Computed values

AlIr (Pm$\bar{3}$m, cubic), randomly distributed Al vacancies, concentration 6% on the aluminum sublattice, 2.8 per 100 sites overall, frozen ions, orientationally averaged by PBEsol + Kubo-Greenwood (remark: not checked against measurements; over 15% unsure, as the sampled cells differ; the extrapolation to zero broadening is over 20% unsure; the cells have too few levels near the Fermi level for a sure extrapolation; may be somewhat high, as the method gives the perfect crystal a resistivity too; spin-orbit coupling, which is left out, would probably raise it) → electrical resistivity in the T → 0 limit 10.7 μΩ·cm, residual electrical resistivity normalized by defect concentration 3.8 μΩ cm per % of sites
Al$_3$Zr (zirconium trialuminide) (I4/mmm, tetragonal), randomly distributed Zr vacancies, D0_23 structure, 12.0 defects per 100 lattice sites, i.e. 48% of the Zr sublattice, static lattice, orientationally averaged by r2SCAN + Kubo-Greenwood on PBEsol geometries (remark: not checked against measurements; a cell changed shape, which a film might not allow) → electrical resistivity in the T → 0 limit 146 μΩ·cm, residual electrical resistivity normalized by defect concentration 12 μΩ cm per % of sites